Computed values

- ZrTa$_2$IrSi$_4$ (Pm, #6): DFT (r2SCAN) calculated band gap 0.00 eV